Q: What does DFT-r2SCAN give for TlCr3S5 [C2/m]?
A: The rms displacement along one axis at 298 K (Tl) is 0.185 Å, the rms displacement along one axis at 298 K (Cr) is 0.077 Å and the rms displacement along one axis at 298 K (S) is 0.082 Å.